DFT results

Calculations on AgHgS (No. 12) with r2SCAN + SOC yield an energy separation of the spin-split valence bands of 0.00 meV, a valence-band spin-splitting strength αv of 0.00 eV Å, a CB spin splitting of 0.00 meV and a conduction-band spin-splitting coefficient α of 0.00 eV Å.